bare α-Al2O3(0001), surface Al atom (bonded to 3 O, and to N of the adsorbate; 0.3 Å above the adsorbate-free surface's top heavy atom; one of 2 alike) beside intact adsorbed SiH(NMe2)3, coverage 0.73 per nm² by r2SCAN ΔSCF on r2SCAN+rVV10 geometries (remark: its lab check passed, but had no case like this) => Al 2p3/2 binding energy shift relative to the substrate peak -0.35 eV, initial-state term of ΔE<sub>B</sub>(Al 2p3/2) relative to the substrate line -0.58 eV, final-state contribution to the Al 2p3/2 core-level shift relative to the substrate peak 0.23 eV